Computed values

When a Cu atom (in C5H7CuO2; bonded to 2 O, and to 2 Si of the surface) of the adsorbed product of the step Si-H* + Cu(acac)2 → Si-Cu(acac)* + Hacac on Si(100)-(2×1), with one H on each dimer atom (coverage 0.85 per nm²) is calculated with r2SCAN on r2SCAN+rVV10 geometries (remark: the product may have lower forms), the ground-state Bader charge of Cu is 0.43 e, the Bader charge on Cu in the core-hole state, including the charge of the hole is 0.95 e, the m_spin at the Cu site (ground state) is 0.17 μ_B, the Cu local magnetic moment (spin part, with core hole) is 0.05 μ_B and the increase in the adsorbate's Bader electron population with the core hole (an overestimate of the charge transfer) is 0.39.